We ran r2SCAN on HSE06 geometries on Ba on Hf's site in monoclinic HfO2 (P21/c) (charge -1, spin 1/2, about C1 symmetry, nucleus: Hf with 7 O at 1.98 to 2.33 Å, 2.28 Å from the atom with the most spin) (remark: this charge is never the stable one; the isotropic part lacks core polarization) and found that its ¹⁷⁷Hf isotropic hyperfine parameter a<sub>iso</sub> is -18.5 MHz and its axial part (A∥ − A<sub>iso</sub>)/2 of the ¹⁷⁷Hf hyperfine tensor is -0.58 MHz.

We ran DD-PBE0 on HSE06 geometries on Tc on Ti's site in rutile TiO2 (P42/mnm) (charge +1, spin 1, about C2 symmetry, nucleus: Ti with 6 O at 1.93 to 1.99 Å, 3.58 Å from the atom with the most spin, mean of 2 alike) (remark: hardly checked against measurements for such a metal) and found that its isotropic HFCC of titanium-47 is -1.17 MHz and its axial component of the ⁴⁷Ti hyperfine tensor, (A∥ − a<sub>iso</sub>)/2 is -0.24 MHz.